LaMg2MnH8 [P-3m1, #164] / r²SCAN / average La Bader charge 1.87 e / average Mg Bader charge 1.66 e / average Mn Bader charge 0.15 e / average H Bader charge -0.67 e
ScMgCuAu [F-43m, #216] / r²SCAN / average Sc Bader charge 1.59 e / average Mg Bader charge 1.57 e / average Cu Bader charge -1.03 e / average Au Bader charge -2.13 e
Y4MgPd5 [P4/mmm] / r²SCAN / average Y Bader charge 1.65 e / average Mg Bader charge 1.55 e / average Pd Bader charge -1.63 e
BaZnIn2Sn [I4mm, #107] / r²SCAN / average Ba Bader charge 1.25 e / average Zn Bader charge -0.27 e / average In Bader charge -0.13 e / average Sn Bader charge -0.72 e